DFT results

Compound  Space group  System  Method  Lowest optical-branch frequency at the BZ center (negative for an imaginary mode) [cm⁻¹]
orthorhombic Ge3Si5  Amm2  -1.6% [010] uniaxial strain  SevenNet-l3i5 (machine-learned potential)  91.09
tetragonal Al7Ni  I4/mmm  -  DFT (LDA)  82.20
hexagonal AgK5S3  P-62m  -  MACE-MPA-0 (machine-learned potential)  14.86
wurtzite BP  -  -  PET-MAD-S 1.6 (machine-learned potential)  228.8
L12 Au3Ni  -  pressure: 4 GPa  PET-OMat-S (machine-learned potential)  85.65
SnTe2Zn  -  sheet, both in-plane lattice constants changed by +3%  PET-MAD-S 1.6 (machine-learned potential)  25.83
orthorhombic O6Pb2SnTi  Pmm2  -  DFT-PBEsol  -32.35
cubic AlLaO3  Pm-3m  under biaxial strain of +0.75% in the (001) plane  BLYP+D4  138.9